Calculated properties

* Mn4P6ON12 [No. 217]: r²SCAN average partial charge on manganese by Bader partitioning 1.43 e, average partial charge on phosphorus by Bader partitioning 3.65 e, average partial charge on oxygen by Bader partitioning -1.43 e, average partial charge on nitrogen by Bader partitioning -2.18 e
* Sc3Co [No. 71]: r²SCAN average partial charge on cobalt by Bader partitioning -2.54 e
* Pd4PtAu7 [No. 164]: r²SCAN optical reflectivity R at 450 nm 57 %, optical reflectivity R at 550 nm 61 %, optical reflectivity R at 633 nm 66 %, optical reflectivity R at 650 nm 66 %
* RhPt9Zn2 [No. 123]: r²SCAN plasma energy ħω_p 3.57 eV, square root of the mean-square Fermi velocity 2.91 ×10⁵ m/s, ρ_0 × λ 12.4 ×10⁻¹⁶ Ω m², plasma frequency along the direction where it is lowest 2.57 eV, largest principal plasma frequency 3.98 eV, resistivity scaling figure of merit ρλ for the best axis 10.2 ×10⁻¹⁶ Ω m²